DFT results

[LDA on r2SCAN+rVV10 geometries] a free-standing (110) film of 8 cation layers cut from monoclinic (P21/c) Hf0.5Zr0.5O2, Hf and Zr in alternate planes, with 3 × (O replaced by 2 F) on each face per 38 Å² cell (remark: not checked against measurements): specific surface energy (mean of both faces, relative to the crystal and free HF and H2O at 0 K) = -0.81 J/m², energy with respect to the bulk monoclinic (P21/c) phase and isolated HF and H2O molecules at 0 K = -242.6 meV per cation, energy of the parent bulk crystal relative to the bulk monoclinic (P21/c) phase = 0.3 meV per cation, energy of the exchange reaction between the bare film and HF, evolving H2O, per O replaced by 2 F (negative if exothermic) = -1.950 eV, vacuum-level difference ΔE_vac between the two sides (absolute value) = 0.14 eV
[LDA on r2SCAN+rVV10 geometries] m-HfO2 (100) slab in vacuum (P21/c, 6 cation layers), -3% equibiaxial strain, adsorbate-free (remark: not checked against measurements): specific surface energy (mean of both faces, relative to the equally strained crystal) = 2.14 J/m², energy relative to the unstrained bulk monoclinic (P21/c) phase = 614.6 meV per cation, total energy of the uncleaved crystal at matching strain relative to that of undeformed monoclinic bulk (space group P21/c) = 44.4 meV per cation, vacuum-level difference ΔE_vac between the two sides (absolute value) = 0.00 eV
[PBEsol on r2SCAN+rVV10 geometries] Pca2_1 ZrO2 (001) slab in vacuum (3 cation layers), polar along c, each face carrying 2 H2O per 27 Å² cell, with 1 H⁺ fewer on the positive face and 1 more on the negative face (remark: not checked against measurements): specific surface energy (mean of both faces, relative to the crystal and free H2O at 0 K) = -0.28 J/m², relative energy (references: bulk monoclinic P21/c and free H2O, 0 K) = -104.8 meV per cation, energy of the parent bulk crystal relative to the bulk monoclinic (P21/c) phase = 52.3 meV per cation